DFT results

Task: estimate the DFT-r2SCAN result for YScIn2Al2N6 (Pm).
Answer: mixing enthalpy with respect to P3m1 ScInAlN3 and P3m1 YInAlN3 10.15 meV atom⁻¹